Simulation summary

acetylacetone (enol) adsorbed on bare α-Al2O3(1-102), not dissociated, surface concentration 0.82E14 cm-2
functional: ωB97M-V//r2SCAN+rVV10
remark: at best metastable, as a reacted form is lower in r2SCAN+rVV10
Ead (negative values indicate attraction to the surface): -2.25 eV

GaAlSb2 (space group P-4m2), Ge on Al's site, an ordered alloy
functional: DD-RSH-CAM + a hydrogenic model with r2SCAN's band mass
remark: spin-orbit coupling matters here, and is left out; not converged with the cell's size; this method missed its lab check
(0/1+) donor level above the valence band: 1.15 eV
donor ionization energy (0/1+): 0.01 eV

the reaction AlH(CH3)2* → AlH(CH3)* + CH3* on Al/Sc-terminated Al3Sc(111) precovered with 8.6 CH3 per nm², 1.16 nm² cell
functional: harmonic transition-state theory on rev-vdW-DF2
remark: this method missed its lab check on clean surfaces' barriers
log₁₀ of the forward rate constant kf (s⁻¹) at 200 °C: -6.2
log₁₀ of the forward rate constant kf (s⁻¹) at 300 °C: -3.3
log₁₀ of the forward rate constant kf (s⁻¹) at 400 °C: -1.3
log10 of the reactive sticking coefficient at 300 °C, neglecting site blocking by the layer: -15.5

Zn on Al sites at the (211) twin boundary in θ-CuAl2, areal solute density 1/0.74 nm⁻²
functional: r²SCAN
remark: not checked against measurements
E_seg at the most stable segregation site, relative to a substitutional site in bulk CuAl2 (negative if bound): -0.23 eV

wz-ZnO with a cation-site Ca concentration of 8.33%, ε = 0% (biaxial), (0001) film, Zn44Ca4O48 SQS supercell, collective wurtzite-to-wurtzite inversion via the layered-hexagonal geometry
functional: HSE06 on r2SCAN+rVV10 geometries
remark: not checked against measurements
energy barrier for polarization reversal: 252.2 meV per formula unit

rock-salt MgO, Li atom occupying a Mg lattice site complexed with a N atom occupying an O lattice site (LiMg–NO), charge +1, spin 1/2, about C1 symmetry, nucleus: O with 1 N at 1.44 Å, 1 Li at 1.92 Å and 3 Mg at 1.99 to 2.28 Å, 1.44 Å from the atom with the most spin
functional: HSE06
remark: this charge is never the stable one
p-projected spin magnetization within the atom's PAW sphere: 0.109 electrons

Mo(110) covered by half a monolayer of O in 3-fold hollow sites with (2×1) periodicity, band of the antisymmetric N-H stretch of weakly hydrogen-bonded NH2 bonded to two Mo (one mode per cell) at the reacting site after the step NH3 → NH2* + H* (NH3 dissociates at a bond to H), 1.1 nm² surface cell
functional: rev-vdW-DF2
remark: not checked against measurements; the product may have lower forms
IIR per cell (E ⊥ surface): 0.8 km/mol

bare Ta(110), surface Ta atom (bonded to 10 Ta, and to Cl of the adsorbate; 0.1 Å above the adsorbate-free surface's top heavy atom; one of 8 alike) beside reacted WCl5 (split into ClW (on Ta) and 4 × Cl (on Ta)), coverage 0.81 per nm²
functional: RPBE ΔSCF on r2SCAN+rVV10 geometries
remark: its lab check passed, but had no case like this; other products may be lower
BE(Ta 4f7/2) relative to the Fermi edge with single-line experimental calibration: 22.02 eV
Ta 4f7/2 core-level shift with respect to the substrate line: 0.46 eV

non-crystalline In-Zn oxide of metal composition In:Zn = 1:3, O atom (bonded to 2 In and 2 Zn; 3.33 Å from the defect) at interstitial H (charge +1; as a hydroxyl; nearest metals Zn at 2.3 Å, Zn at 2.5 Å, Zn at 2.5 Å, Zn at 2.5 Å and In at 2.6 Å)
functional: r²SCAN
remark: such values missed their lab check; a learned potential made the glass
¹⁷O quadrupolar coupling constant C_Q: 1.15 MHz
asymmetry ηQ of the quadrupole coupling tensor: 0.70

Al(acac)I adsorbed on Al/Cu-terminated η2-CuAl(001) (axes b < c < a), acac: acetylacetonate
functional: rev-vdW-DF2
longest C-O bond length in the adsorbate: 1.50 Å
Al-I bond length of the adsorbed species: 2.52 Å

4H-SiC, S atom occupying a C lattice site complexed with H at an interstitial site (S_C–H_i), 4H polytype, +1 charge state, C site with 4 Si neighbors at 1.89 Å
functional: r²SCAN
remark: such values missed their lab check; the frozen core may make Si's shifts 10 to 20% too large
Si 2p initial-state CLS (binding-energy scale, perfect-crystal reference) of one atom at a distance of 0.4 Å from the defect centre: 0.19 eV
initial-state Si 2p core-level binding-energy shift relative to the perfect crystal, averaged over 2 atoms 3.0 Å from the defect center: 0.25 eV
Si 2p initial-state CLS (binding-energy scale, perfect-crystal reference) of one atom at a distance of 3.1 Å from the defect centre: 0.30 eV
initial-state Si 2p core-level binding-energy shift relative to the perfect crystal, averaged over 3 atoms 3.4 Å from the defect center: 0.96 eV
Si 2p initial-state CLS (binding-energy scale, perfect-crystal reference) of one atom at a distance of 4.3 Å from the defect centre: 0.22 eV

reactant complex of the gas-phase oxidative addition RhCp + HBr → RhHCpBr, 2S+1 = 3
functional: r2SCAN-D4//ωB97X-D3(BJ)
remark: not checked against measurements
enthalpy minus the summed enthalpies of the isolated reactants, all at 298 K: -76.7 kJ/mol

F adsorbed on W(100), 1.2 fluorine atoms per square nanometre, energetically most favourable site
functional: rev-vdW-DF2
remark: this method missed its lab check on pure metals
adsorption energy of F referenced to gaseous HF minus ½ H2, negative if exothermic: -1.76 eV

TiO2 (space group I41/amd), anatase, (001)[010] shear, remaining stresses relaxed to zero
functional: r²SCAN
strain along the plane normal under 1.4% shear: 0.0 %
strain along the plane normal under 3.5% shear: 0.1 %
strain along the plane normal under 7% shear: 0.4 %
strain along the plane normal under 10.5% shear: 1.2 %
strain along the plane normal under 14% shear: 2.6 %
strain along the plane normal under 17.5% shear: 4.2 %

an O vacancy with added NH near the interface of nitrided SiO2 on the polar faces of 4H-SiC, 0.9 Å into the amorphous SiO2 from interface 1, the Si face, (0001), of 4H-SiC against nitrided SiO2
functional: r²SCAN
remark: one site in one model; a metastable level in HSE06; the passivant doesn't stay bonded at the defect; the same calculation in HSE06 missed its lab check
-1/-2 CTL referenced to the 4H-SiC VBM: 2.08 eV

C diffusion along the coincidence interface of Mo(110) with bcc Ta(110), 9:8 surface unit cells, twist angle 19.5°, in-plane strain in Ta of 1.1% and 1.1%
functional: PBEsol
remark: the same calculation in r2SCAN missed its lab check; an idealized interface; an atom of the conductor has entered the other material
E(substitutional C) − E(most stable C state there): 0.80 eV

(100) germanium substrate, originally bare with buckled dimers in a p(2×2) pattern, that has taken up 6.3 × 10¹⁴ HF/cm², recoil ejection of HF from the surface, HF kicked as a whole along the outward surface normal, no covalent bonds to the surface, F outermost, 1.28 nm² cell, 0 K
functional: r²SCAN
remark: this method missed its lab check on differences between elements' cohesive energies
frozen-geometry removal energy E_rem of neutral HF: 1.17 eV

non-crystalline Ga-Zn oxide of metal composition Ga:Zn = 2:1, 12 O atoms (those within 4 Å of the defect) at an O vacancy (charge +2; the missing O was bonded to 2 Ga and 1 Zn; nearest metals Ga at 2.3 Å, Zn at 2.3 Å, Ga at 2.4 Å, Ga at 3.1 Å and Ga at 3.4 Å)
functional: r²SCAN
remark: not checked against measurements; a learned potential made the glass; without the cell's charged background, about 0.2 eV higher per unit of positive charge
mean O 1s binding energy shift in the initial-state approximation, relative to the same atoms without the defect: 0.38 eV

vitreous MgSiO3, reaction Mg-O + H2 → Mg-H + H-O of one molecule with one Mg-O bond, one site picked for a low TS, d(Mg–O) = 2.01 Å, CN(attacked Mg) = 4 O, CN(leaving O) = 1 Si + 3 Mg, angles to the bond at O = 88°, 91°, 122°
functional: r2SCAN on r2SCAN+rVV10 geometries
remark: not checked against measurements; a learned potential made the glass; the search is unsure in glasses with a metal; includes a lasting rearrangement of the glass
energy of the pre-reaction complex relative to the gas-phase molecule and the bare glass: 0.48 eV

InGaZnO4 (space group P2/m), Li atom occupying a Zn lattice site complexed with a W atom occupying an In lattice site (LiZn–WIn), Ga and Zn ordered in rows, charge 0, spin 1, on the In site with 6 O at a mean 2.19 Å, about C1 symmetry, nucleus: O with 1 W at 1.98 Å, 1 Li at 2.05 Å and 2 In at 2.17 to 2.21 Å, 1.98 Å from the atom with the most spin
functional: DD-PBE0 on HSE06 geometries
remark: sensitive to the k-mesh
isotropic part of the ¹⁷O hyperfine tensor: -2.20 MHz
axial component of the ¹⁷O hyperfine tensor, (A∥ − A_iso)/2: -3.75 MHz
¹⁷O nuclear quadrupole coupling e²Qq/h: 2.49 MHz
∫(ρ↑ − ρ↓) dV over the atom's Voronoi cell: 0.054 electrons

(101) surface of α-cristobalite SiO2 with a single-silanol density of 4.9 nm⁻², C atom (in C6H17HfN2S; bonded to 2 H, N and C; one of 2 alike) of the adsorbed product of the step O-Hf(NEtMe)3* + H2S → O-Hf(NEtMe)2(SH)* + HNEtMe (earlier: Hf(NEtMe)4 binds at O-H and loses NEtMe as HNEtMe), coverage 0.61 × 10¹⁴ cm⁻²
functional: r2SCAN ΔSCF on r2SCAN+rVV10 geometries
remark: its lab check passed, but had no case like this; the product may have lower forms
C 1s BE (vs. E_vac of the adsorbate-free surface, one-point calibration to experiment): 290.55 eV

H_i near the Si3N4/GaN interfaces (polar faces of GaN), 2.5 Å into the GaN from interface 2, the N face, (000-1), of GaN against Si3N4, bonded to 1 N at charge +1, bonded to 2 Ga at charge -1, Fermi level at the VBM of GaN, against H2 molecules
functional: HSE06
remark: one site in one model; the H stays a proton, with its electrons on the stack's own atoms; not checked against measurements
E_form(q = 0): 1.67 eV

rutile-structured TiO2 with Ti-site co-substitution of 2 Zn and 4 Sb per 12-f.u. supercell, lowest arrangement found, stress-free, space group Cmmm, the ideal rutile cell's axes a ≤ b, single domain at 0 K and fixed strain
functional: r2SCAN+rVV10 with PBEsol's Born charges and ε∞
remark: this method missed its lab check; undoped rutile TiO2 comes out much too soft
smallest principal static dielectric constant εs,min: 18.9
median eigenvalue of the static permittivity tensor εs: 26.2
static dielectric constant εs (largest principal component): 38.7

monoclinic HfO2, W atom occupying a Hf lattice site complexed with a Zr atom occupying a Hf lattice site (WHf–ZrHf), charge 0, spin 1, about C1 symmetry, nucleus: O with 1 W at 2.13 Å and 3 Hf at 2.14 to 2.25 Å, 2.13 Å from the atom with the most spin
functional: r2SCAN on HSE06 geometries
remark: in a test radical the isotropic part was over 25% off the all-electron value
isotropic part of the ¹⁷O hyperfine tensor: -3.51 MHz
axial component of the ¹⁷O hyperfine tensor, (A∥ − A_iso)/2: -2.56 MHz